Simulation summary

According to HLE17, Hf2Ti2In [Pmmm] (-1% biaxial strain in the (001) plane) has a near-Fermi-level density of states (DOS, window half-width ≈ 0.2 eV) of 1.440 states/eV per atom.